DFT results

Formula & Symmetry & Case & Theory & Theoretical E_LUMO − E_HOMO [eV] & net μ_spin per cell [μB] & Largest single-site spin moment (m_max) [μB] \\
\hline
BaCoP2O7 & P-1 & Si at the P position (site 1 of 2), 1 in 12 & HISS & 1.682 & 19 & 3.194 \\
ordered PbS0.25Se0.5Te0.25 & Cmmm & neutral Pb-on-Te antisite defect, 32-atom cell & HSE & 0.000 & 2 & 0.581 \\